First-principles data

Within r2SCAN, an In atom (bonded to 5 O; to 6 O without the defect; 2.78 Å from the defect) at an O vacancy (charge 0; the missing O was bonded to 3 In and 1 Zn; nearest metals In at 1.5 Å, In at 2.0 Å, Zn at 2.8 Å, In at 2.8 Å and In at 3.3 Å) in reduced-density amorphous InGaZnO4 (ρ = 5.24 g cm⁻³) (remark: not checked against measurements; a learned potential made the glass; with the core hole its sign may differ) is found to have an initial-state contribution to the In 1s binding energy shift from the average over In atoms in the defect-free film of -0.52 eV and an initial-state chemical shift of the In 1s XPS binding energy from the same atom's defect-free value of -0.06 eV.